Calculated properties

Within PBE0-D3(BJ)/SMD//B3LYP-D4, the aqueous reaction Si(OH)₃-OH + H₃PO₄ (Si-O bond cleavage) (6 added explicit waters, c(etchant) = 1 mol/L, along the associative path) (remark: this method missed its lab check; the change with temperature is unreliable) is found to have a log10 k (Eyring, per bond, k in s⁻¹, 80 °C, 1 M etchant) of 1.7 and a log10 k (Eyring, per bond, k in s⁻¹, 160 °C, 1 M etchant) of 1.8. Within ωB97M-V/C-PCM//B3LYP-D4, the SiF₂-Si bond along an edge of a ten-atom silicon cage with H caps, as on Si(100), under aqueous peracetic acid/HF oxidation (1 mol dm⁻³ preassociated etchant, 3 further water molecules treated explicitly, oxidation in more than one elementary step) (remark: this method missed its lab check; the change with temperature is unreliable) is found to have a log10 of the Eyring rate constant per bond (s⁻¹) at 80 °C and 1 M preassociated etchant of 0.7. Within r2SCAN-D4/SMD//B3LYP-D4, the aqueous oxidation of the Si-H bond of SiH₂(SiH₃)-H (a cluster model of silicon) by H₂O₂ with HCl (concerted oxidation pathway, 3 extra explicit waters, 1 mol L⁻¹ pre-associated etchant) (remark: this method missed its lab check; the change with temperature is unreliable) is found to have a log10 of the Eyring rate constant per bond (s⁻¹) at 80 °C and 1 M preassociated etchant of -1.5. wet-etch cleavage of the Si-C bond of SiF₃-C₂H₅ by HF in water (cluster stand-in for an as-deposited or plasma-exposed low-k film) (3 added explicit waters, c(etchant) = 1 mol/L, along the associative path) was studied in PBE0-D3(BJ)/SMD//B3LYP-D4 (remark: this method missed its lab check; the change with temperature is unreliable), where its log10 k (Eyring, per bond, k in s⁻¹, 80 °C, 1 M etchant) equals -8.4. the aqueous oxidation of the Ge-Ge bond of Ge(OGeH3)(GeH3)2-GeH3 (a cluster model of germanium under its native oxide) by peracetic acid (stepwise oxidative pathway, 1 M etchant, 3 added explicit waters) was studied in PBE0-D3(BJ)/SMD//B3LYP-D4 (remark: this method missed its lab check; the change with temperature is unreliable; ωB97M-V's barriers for Ge and SiGe are far above those from measured etch rates), where its log10 k (Eyring, per bond, k in s⁻¹, 80 °C, 1 M etchant) equals -2.5. Zr-O bond breaking by H2O in the water-solvated Zr(OH)₃-OZr(OH)₃ cluster model of ZrO₂ (hydrolysis pathway, in pure water, 2 extra water molecules treated explicitly) was studied in PBE0-D3(BJ)/SMD//B3LYP-D4 (remark: this method missed its lab check; the change with temperature is unreliable; rough, as its top isn't a saddle; the metal has fewer neighbors than in many solids, so may react far more easily than its film; the metal may hold too few waters; ωB97M-V's barriers on metals are below measured ones; forms with a further bridge, which can be much lower, were left out), where its decadic logarithm of the Eyring–Polanyi rate per bond in s⁻¹ at 80 °C in neat water equals 6.5 and its decadic logarithm of the Eyring–Polanyi rate per bond in s⁻¹ at 160 °C in neat water equals 7.6. Ge-Si bond oxidation of the SiGe model cluster GeH(SiH₃)₂-SiH₃ by aqueous peroxyacetic acid/HF (concerted oxidation pathway, 3 extra explicit waters, 1 mol L⁻¹ pre-associated etchant) was studied in ωB97M-V/C-PCM//B3LYP-D4 (remark: this method missed its lab check; the change with temperature is unreliable; ωB97M-V's barriers for Ge and SiGe are far above those from measured etch rates), where its log10 of the Eyring rate constant per bond (s⁻¹) at 80 °C and 1 M preassociated etchant equals -7.7. Within ωB97M-V/C-PCM//B3LYP-D4, the aqueous cleavage of the Si-O bond of SiH(SiH3)2-OH (a cluster model of silicon) by water (helped by H3PO4) (3 added explicit waters, c(etchant) = 1 mol/L, along the associative path) (remark: this method missed its lab check; the change with temperature is unreliable) is found to have a log10 k (Eyring, per bond, k in s⁻¹, 80 °C, 1 M etchant) of 1.5 and a log10 k (Eyring, per bond, k in s⁻¹, 160 °C, 1 M etchant) of 1.9. Within ωB97M-V/C-PCM//B3LYP-D4, cleavage of Hf–O in Hf(OH)₃–OY(OH)₂(H₂O) by HF₂⁻ (aq.), doped or mixed HfO₂ cluster model (3 additional explicit waters, etchant concentration 1 mol/L, via initial coordination of the entering group to the metal) (remark: this method missed its lab check; the change with temperature is unreliable; the metal has fewer neighbors than in many solids, so may react far more easily than its film; the metal may hold too few waters; ωB97M-V's barriers on metals are below measured ones; forms with a further bridge, which can be much lower, were left out) is found to have a log10 k (Eyring, per bond, k in s⁻¹, 80 °C, 1 M etchant) of 2.3. Within ωB97M-V/C-PCM//B3LYP-D4, the aqueous cleavage of the Si-N bond of Si(NHSiH₃)₂(NH₂)-NH₂ (a cluster model of silicon nitride) by the HO₂⁻ anion with its O-O bond intact (3 added explicit waters, c(etchant) = 1 mol/L, along the associative path) (remark: this method missed its lab check; the change with temperature is unreliable; ωB97M-V's Si-N barriers are far below those from measured etch rates) is found to have a log10 k (Eyring, per bond, k in s⁻¹, 80 °C, 1 M etchant) of 5.0. the aqueous oxidation of the Si-P bond of SiH2(OH)-PH2 (a cluster model of phosphorus-doped silicon) by peracetic acid with HF (3 further explicit waters, etchant at 1 mol/L, its parts already together, multistep oxidation) was studied in PBE0-D3(BJ)/SMD//B3LYP-D4 (remark: this method missed its lab check; the change with temperature is unreliable; a lower path may exist), where its log10 of the Eyring rate constant per bond (s⁻¹) at 80 °C and 1 M preassociated etchant equals 0.3. the aqueous cleavage of the Si-Si bond of SiH(SiH3)2-SiH3 (a cluster model of silicon) by HF2⁻ (2 further explicit waters, etchant at 1 mol/L, associative path) was studied in DLPNO-CCSD(T)/CBS//B3LYP-D4 plus ωB97M-V/SMD solvation (remark: this method missed its lab check; the change with temperature is unreliable), where its log10 k (Eyring, per bond, k in s⁻¹, 80 °C, 1 M etchant) equals -5.7. the oxidation of the Si–H bond in the silicon cluster model Si(SiH₃)₂(OH)–H by aqueous H₂O₂ (stepwise oxidative pathway, 1 M etchant, 3 added explicit waters) was studied in LC-ωPBE-D3(BJ)/SMD//B3LYP-D4 (remark: this method missed its lab check), where its log10 k (Eyring, per bond, k in s⁻¹, 25 °C, 1 M etchant) equals -12.7. Within r2SCAN-D4/SMD//B3LYP-D4, the Ge–H bond of Ge(SiH₃)₃–H, a SiGe cluster model, cleaved by HF with H₃O⁺ in water (reactants plus 3 explicit H2O, preformed etchant complex conc. 1 M, direct non-adduct route) (remark: this method missed its lab check; the change with temperature is unreliable; ωB97M-V's barriers for Ge and SiGe are far above those from measured etch rates) is found to have a log10 of the Eyring rate constant per bond (s⁻¹) at 80 °C and 1 M preassociated etchant of -7.9. Within ωB97M-V/C-PCM//B3LYP-D4, water attack on SiH(GeH₃)(OH)–H (molecular model of SiGe) with Si–H bond scission in the aqueous phase (3 additional explicit water molecules, pure water, associative mechanism) (remark: this method missed its lab check; the change with temperature is unreliable) is found to have a decadic logarithm of the Eyring–Polanyi rate per bond in s⁻¹ at 80 °C in neat water of -4.5 and a decadic logarithm of the Eyring–Polanyi rate per bond in s⁻¹ at 160 °C in neat water of -2.9. the cleavage of the Si–O bond in the Ga silicate model cluster SiF₃-OGa(OH)₂(H₂O) by aqueous HF (3 added explicit waters, c(etchant) = 1 mol/L, along the associative path) was studied in PBE0-D3(BJ)/SMD//B3LYP-D4 (remark: this method missed its lab check; the change with temperature is unreliable; the metal has fewer neighbors than in many solids, so may react far more easily than its film; the metal may hold too few waters; forms with a further bridge, which can be much lower, were left out), where its log10 k (Eyring, per bond, k in s⁻¹, 80 °C, 1 M etchant) equals 7.3. the wet-etch step in which aqueous F⁻ breaks the Ge-O bond of Ge(OH)₃-OSiH₃ (cluster model for SiGe oxide) (1 extra explicit H2O, etchant concentration 1 mol/L, stepwise via adduct) was studied in ωB97M-V/C-PCM//B3LYP-D4 (remark: this method missed its lab check; the change with temperature is unreliable; with so few waters the barrier may be far off), where its log10 k (Eyring, per bond, k in s⁻¹, 80 °C, 1 M etchant) equals 4.7. Within r2SCAN-D4/SMD//B3LYP-D4, the breaking by HF in the presence of H₃O⁺, in water, of the Si-Si bond of an edge SiH(OH)-Si on a ten-atom silicon cage capped with H (a (100)-face cluster model of silicon) (associative reaction path, 1 M etchant as a preformed complex, 3 added explicit waters) (remark: this method missed its lab check; the change with temperature is unreliable) is found to have a log10 of the Eyring rate constant per bond (s⁻¹) at 80 °C and 1 M preassociated etchant of -3.8. Si–O bond cleavage in SiF₃-OSiH₃ (a cluster model of SiO₂) by F⁻ in aqueous solution (6 added explicit waters, c(etchant) = 1 mol/L, along the associative path) was studied in ωB97M-V/C-PCM//B3LYP-D4 (remark: this method missed its lab check; the change with temperature is unreliable), where its log10 k (Eyring, per bond, k in s⁻¹, 80 °C, 1 M etchant) equals 7.4. Within LC-ωPBE-D3(BJ)/SMD//B3LYP-D4, NH₃-assisted hydrolysis of the Ge–Ge bond in the germanium cluster model Ge(GeH₃)₂(OH)-GeH₃ in aqueous solution (3 added explicit waters, c(etchant) = 1 mol/L, along the associative path) (remark: this method missed its lab check; the change with temperature is unreliable; ωB97M-V's barriers for Ge and SiGe are far above those from measured etch rates) is found to have a log10 k (Eyring, per bond, k in s⁻¹, 80 °C, 1 M etchant) of -6.5. the reaction in which H₂SO₅ oxidizes the Si-Si bond of the silicon model cluster SiH(SiH₃)(OH)-SiH₃ in water (1 mol dm⁻³ preassociated etchant, 3 further water molecules treated explicitly, oxidation in more than one elementary step) was studied in r2SCAN-D4/SMD//B3LYP-D4 (remark: this method missed its lab check; the change with temperature is unreliable), where its log10 of the Eyring rate constant per bond (s⁻¹) at 80 °C and 1 M preassociated etchant equals 2.8 and its log10 of the Eyring rate constant per bond (s⁻¹) at 130 °C and 1 M preassociated etchant equals 2.9. Within PBE0-D3(BJ)/SMD//B3LYP-D4, the aqueous cleavage of the Si-N bond of Si(NH2)2(OH)-NHSiH3 (a cluster model of silicon nitride) by HF (6 further explicit waters, etchant at 1 mol/L, associative path) (remark: this method missed its lab check; the change with temperature is unreliable; probably overstates the barrier, as another protonated group would leave first; ωB97M-V's Si-N barriers are far below those from measured etch rates) is found to have a log10 k (Eyring, per bond, k in s⁻¹, 80 °C, 1 M etchant) of 6.7. the Ge–H bond of the SiGe model cluster Ge(SiH₃)₃–H oxidized by aqueous H₂O₂ in the presence of NH₃ (concerted oxidation pathway, 3 extra explicit waters, 1 mol L⁻¹ pre-associated etchant) was studied in ωB97M-V/C-PCM//B3LYP-D4 (remark: this method missed its lab check; the change with temperature is unreliable; B3LYP-D4 and ωB97M-V disagree, so the saddle may be misplaced; probably too high, as this functional overestimates saddles with a long O-O bond; ωB97M-V's barriers for Ge and SiGe are far above those from measured etch rates), where its log10 of the Eyring rate constant per bond (s⁻¹) at 80 °C and 1 M preassociated etchant equals -13.3. Within r2SCAN-D4/SMD//B3LYP-D4, the aqueous oxidation of the Si-P bond of Si(OH)3-PH2 (a cluster model of phosphorus-doped silicon) by peracetic acid (stepwise oxidative pathway, 1 M etchant, 3 added explicit waters) (remark: this method missed its lab check; the change with temperature is unreliable; B3LYP-D4 and ωB97M-V disagree, so the saddle may be misplaced) is found to have a log10 k (Eyring, per bond, k in s⁻¹, 80 °C, 1 M etchant) of 5.5. the acidic hydrolysis of the Si-Si bond of SiH(OH)₂-SiH₃ (Si cluster model) by H₃O⁺(aq) (microsolvated by 3 additional H2O, c(etchant) = 1 mol/L, direct path without an adduct) was studied in PBE0-D3(BJ)/SMD//B3LYP-D4 (remark: this method missed its lab check; the change with temperature is unreliable; probably too high, as the hydronium must stay beside the bond), where its log10 k (Eyring, per bond, k in s⁻¹, 80 °C, 1 M etchant) equals -9.4 and its log10 k (Eyring, per bond, k in s⁻¹, 160 °C, 1 M etchant) equals -7.2. Within ωB97M-V/C-PCM//B3LYP-D4, the aqueous reaction of H₃PO₄ with B(OH)₂-OSi(OH)₃ (a model cluster for borosilicate glass) that breaks the B–O bond (4 added explicit waters, c(etchant) = 1 mol/L, along the associative path) (remark: this method missed its lab check; the change with temperature is unreliable) is found to have a log10 k (Eyring, per bond, k in s⁻¹, 80 °C, 1 M etchant) of 2.8 and a log10 k (Eyring, per bond, k in s⁻¹, 160 °C, 1 M etchant) of 2.6. Within ωB97M-V/C-PCM//B3LYP-D4, Si–N bond rupture upon H₃PO₄ attack on the silicon nitride model compound SiF₃-N(SiH₃)₂ in aqueous media (2 added explicit waters, c(etchant) = 1 mol/L, along the associative path) (remark: this method missed its lab check; the change with temperature is unreliable; ωB97M-V's Si-N barriers are far below those from measured etch rates) is found to have a log10 k (Eyring, per bond, k in s⁻¹, 80 °C, 1 M etchant) of 5.8 and a log10 k (Eyring, per bond, k in s⁻¹, 160 °C, 1 M etchant) of 5.1. Within DLPNO-CCSD(T)/CBS//B3LYP-D4 plus ωB97M-V/SMD solvation, the aqueous cleavage of the Si-O bond of Si(OSiH3)F2-OSiH3 (a cluster model of SiO2) by HF2⁻ (2 further explicit waters, etchant at 1 mol/L, associative path) (remark: this method missed its lab check; the change with temperature is unreliable) is found to have a log10 k (Eyring, per bond, k in s⁻¹, 80 °C, 1 M etchant) of 5.0. Within r2SCAN-D4/SMD//B3LYP-D4, the cleavage of the Sc–N bond by HCl in water for the Sc(OH)F(H₂O)-NHSc(OH)₂(H₂O) cluster model of ScN (route starting with metal binding of the new group, in 1 M pre-associated etchant with 3 extra explicit solvent waters) (remark: this method missed its lab check; the change with temperature is unreliable; the metal has fewer neighbors than in many solids, so may react far more easily than its film; the metal may hold too few waters; ωB97M-V's barriers on metals are below measured ones; forms with a further bridge, which can be much lower, were left out) is found to have a log10 of the Eyring rate constant per bond (s⁻¹) at 80 °C and 1 M preassociated etchant of 6.1. Within r2SCAN-D4/SMD//B3LYP-D4, the aqueous cleavage of the Ge-O bond of GeH3-OH by acid hydrolysis with H3O⁺ (3 further explicit waters, etchant at 1 mol/L, associative path) (remark: this method missed its lab check; the change with temperature is unreliable) is found to have a log10 k (Eyring, per bond, k in s⁻¹, 80 °C, 1 M etchant) of 7.2 and a log10 k (Eyring, per bond, k in s⁻¹, 160 °C, 1 M etchant) of 6.8. Within r2SCAN-D4/SMD//B3LYP-D4, the cleavage of the Ga–O bond by HCl in water for the GaF₂(H₂O)-OGa(OH)₂(H₂O) cluster model of Ga₂O₃ (route starting with metal binding of the new group, in 1 M pre-associated etchant with 3 extra explicit solvent waters) (remark: this method missed its lab check; the change with temperature is unreliable; the metal has fewer neighbors than in many solids, so may react far more easily than its film; the metal may hold too few waters; ωB97M-V's barriers on metals are below measured ones; forms with a further bridge, which can be much lower, were left out) is found to have a log10 of the Eyring rate constant per bond (s⁻¹) at 80 °C and 1 M preassociated etchant of 7.5. the aqueous cleavage of the Ti-N bond of TiF3-NH2 (a cluster model of the oxidised surface of a nitride of Ti) by F⁻ (3 further explicit waters, etchant at 1 mol/L, a path on which the metal first binds the new group) was studied in PBE0-D3(BJ)/SMD//B3LYP-D4 (remark: this method missed its lab check; the change with temperature is unreliable; the metal has fewer neighbors than in many solids, so may react far more easily than its film; the metal may hold too few waters; ωB97M-V's barriers on metals are below measured ones), where its log10 k (Eyring, per bond, k in s⁻¹, 80 °C, 1 M etchant) equals 7.2.